DFT results

| crystal | case | theory | ⟨d_NN⟩ [Å] | separation of the outermost nuclei along the surface normal [Å] | first-neighbor distance from a substitutional site to the film's host atoms [Å] |
|---|---|---|---|---|---|
| MgZr₃ | (111) film, approx. thickness 10 Å, Sn instead of the outermost Mg | DFT (PBEsol) | 3.035 | 7.970 | 3.136 |